First-principles data

PBE+D3(BJ) predicts that a P substitutional on Se in HfSSe in P2/m (site fraction 1/8) has a calculated maximum gap around the Fermi energy of 0.352 eV and a calculated energy separation between the highest filled and lowest empty states of 0.000 eV.